Simulation summary

1. SrF₂(111) slab, reaction Sr* + F* + H(Me2amd)(g) → Sr(Me2amd)* + HF(g) (Me2amd = N,N'-dimethylacetamidinate) at a top Sr atom (originally bonded to 7 F), simulation cell with a 1.29 nm² cross-section parallel to the surface: rev-vdW-DF2//r2SCAN+rVV10 (remark: not checked against measurements) energy change on ligand uptake 1.43 eV
2. H at an interstitial site in amorphous In-Ga-Zn oxide (In:Ga:Zn = 1:4:1 at. ratio), 174-atom supercell, sample 6: HISS (remark: a learned potential made the glass; not checked against measurements) (+1/-1) transition level below the conduction band minimum (most stable site for each charge state, hydride only for charge -1) 0.01 eV, trap depth below EC of the (+1/-1) level, with the energetically preferred site taken for each charge 0.25 eV
3. alpha-phase Al₂O₃ with a clean exposed (0001) plane, ordered monolayer of the thiol C2H6S (R-SH → RS* + H*, R = ethyl, H* on a surface anion), 2-molecule cell, 3.41 molecules/nm²: optB88-vdW on rev-vdW-DF2 geometries (remark: not checked against measurements) energy change per molecule on reaction of the gas with the uncoated surface (negative if energy is released) -1.69 eV
4. gas-phase reaction SiI3OCH3 → SiHI3 + HCHO: RPBE//PBE0-D3(BJ) (remark: not checked against measurements) ΔrH(298 K) 146.4 kJ mol⁻¹
5. SiO₂-covered Si₃N₄, N atom (bonded to 3 Si at 1.70 to 1.79 Å; 3.4 Å from the defect's centre; 3.7 Å into the amorphous Si3N4 from the interface) at a Si dangling bond (backed by two N and one O) (charge 0; spin moment 1 μB; 0.7 Å into the amorphous Si3N4 from the interface) in a stack: PBEsol ΔSCF on HSE06 geometries (remark: atoms' shifts narrowly missed their lab check; one small model of the interface) initial-state N 1s binding energy shift relative to the same atom in the defect-free structure 0.01 eV, core-hole screening contribution to the N 1s shift with respect to the same atom in the absence of the defect -0.01 eV
6. monoclinic Ga₂O₃, V_O-C_O pair, charge 0, on the Ga site with 4 O at 1.84 to 1.87 Å, the O site with 3 Ga at 1.84 to 1.94 Å and the O site with 4 Ga at 1.87 to 2.07 Å, atom: Ga with 1 C at 1.92 Å and 4 O at 1.93 to 2.15 Å, 1.9 Å from the defect: HSE06 ΔSCF on r2SCAN geometries (remark: such values missed their lab check, which had only other elements) Ga 2p core-level shift relative to the same site in the perfect crystal -0.60 eV, Ga 2p core-level binding energy shift relative to the average over Ga sites in the perfect crystal -0.64 eV
7. amorphous Si3N4 with 4.3 NH2 and 4.3 NH per nm², reaction N-H* + Ru(dmpd)2 → N-Ru(dmpd)* + Hdmpd (Ru(dmpd)2 = bis(2,4-dimethylpentadienyl)ruthenium) at a full inhibitor layer of acetic acid (bound by AcOH + NH2* → C2H3O2* + NH3; 4.3 per nm²), less one molecule per cell,, 1.16 nm² cell, gas at 10 Pa: transition-state theory on rev-vdW-DF2//r2SCAN+rVV10 (remark: not checked against measurements; a spectator ligand has slipped on or left its metal; its edge-sharing tetrahedra may be unusually reactive; one patch of a glass that a learned potential made; the slab has a lower form; with estimated vibrations) log₁₀ of the net reaction rate per surface site (s⁻¹) at 150 °C, side reactions ignored -29.7, log₁₀ of the net reaction rate per surface site (s⁻¹) at 250 °C, side reactions ignored -24.5, log₁₀ of the net reaction rate per surface site (s⁻¹) at 350 °C, side reactions ignored -20.9
8. amorphous oxide with a metal composition of In:Ga:Zn = 1:3:2, Ga atom (bonded to 5 O; 3.51 Å from the defect) at interstitial H (charge -1; as H on metal; nearest metals In at 1.8 Å, Ga at 2.7 Å, Ga at 2.7 Å, Zn at 2.8 Å and Zn at 2.9 Å): DFT-r2SCAN (remark: not checked against measurements; a learned potential made the glass; usually not the lowest form at this charge; without the cell's charged background, about 0.2 eV higher per unit of positive charge; with the core hole its sign may differ) Ga 1s BE shift (initial state only) vs. mean Ga BE of the defect-free film -0.06 eV, initial-state chemical shift of the Ga 1s XPS binding energy from the same atom's defect-free value -0.07 eV
9. wurtzite AlN with Ca on 25% of the cation sites and Hf on 25% of the cation sites, stress-free, one quasi-random Al24Ca12Hf12N48 cell: r2SCAN+rVV10 unit-cell volume per cation site 25.97 Å³, lattice constant ratio (c/a) 1.506, mean wurtzite internal parameter u 0.4001
10. clean RuAl(110), surface Ru atom (bonded to 6 Al and 4 Ru, and to C and Si of the adsorbate; 0.2 Å above the adsorbate-free surface's top heavy atom) beside reacted SiMe3Cl (split into C2H6Si (on Ru), CH3 (on Ru) and Cl (on Al and Ru)), adsorbed at an areal density of 1.00/nm²: r2SCAN ΔSCF on r2SCAN+rVV10 geometries (remark: its lab check passed, but had no case like this; its calibration, in a metal, may not carry over; other products may be lower) binding energy Eb of the ruthenium 3d5/2 level with respect to the Fermi energy after calibration to one experimental line 279.13 eV
11. second transition state in the aqueous cleavage of the Si-N bond of Si(OPO(OH)2)(OH)2-NHSiH3 (a cluster model of nitride in phosphoric acid) by HF2⁻, 3 further explicit waters, etchant at 1 mol/L, associative path; at this point: 3 H transfers: ωB97M-V/SMD//B3LYP-D4 Si-N WBO (bond to leaving group) 0.62, partial charge on the central Si from IAO population analysis 1.87 e, IAO atomic charge on the departing N atom -1.11 e
12. reaction Rh(acac)3* → Rh(acac)2* + acac* on Al/Rh-terminated RhAl(110), acac: acetylacetonate: optB88-vdW//rev-vdW-DF2 (remark: this method puts whole depositions too far uphill) reaction energy with each species adsorbed separately -2.17 eV
13. amorphous HfO₂ surface with an OH density of 6.7 nm⁻², (cyclopentadienyl)tris(dimethylamido)hafnium adsorbed on a full inhibitor layer of 1,3-dimethylimidazol-2-ylidene (bound by IMe + H* → C5H9N2*; 0.8 per nm²), supercell area 1.19 nm², p_gas = 10 Pa: transition-state theory on HSE06-D3(BJ)//r2SCAN+rVV10 (remark: not checked against measurements; it binds more strongly between the inhibitors; one patch of a glass that a learned potential made; with estimated vibrations) log10 of the fractional coverage of physisorbed or chemisorbed intact molecules in equilibrium with the gas at 250 °C, not counting reactions -7.1
14. surface reaction SiCl₂F_ads → SiCl₂_ads + F_ads on NiSi(010) terminated by both Ni and Si atoms (axis convention b < a < c): rev-vdW-DF2 (remark: not checked against measurements) reaction energy with each species adsorbed separately -0.60 eV
15. (1̄11) facet of monoclinic ZrO₂ hydroxylated to 4.5 bridging OH sites per nm², gain peak (mostly the O-H stretch of weakly hydrogen-bonded OH bonded to two Zr) in the infrared difference spectrum (after less before, reacting groups only, field normal to the surface, 20 cm-1 line width) of the step O-H* + HfCl4 → O-HfCl3* + HCl, cell covering 1.3 square nanometres: r2SCAN+rVV10 (remark: such values missed their lab check in r2SCAN+rVV10; the product may have lower forms) harmonic frequency 3669 1/cm
16. shorted MIM capacitor with a wurtzite AlN(0001) dielectric and Ir(110) electrodes, 8 cation planes thick, fcc Ir strained to fit the film, abrupt single-domain model, at the interface that the polarization points away from: r2SCAN+rVV10 (remark: not checked against measurements) out-of-plane separation Δz between the film's outermost cations and the electrode's terminating plane 2.45 Å, out-of-plane buckling of the electrode's atomic layer adjacent to the film 0.16 Å, net Bader charge on the half of the electrode adjacent to the interface 1.90 e/nm², mean N Bader charge (outermost N sites of the film) -2.01 e, signed distance from the film's outermost cation plane to its outermost nitrogen atom (outward positive) 0.58 Å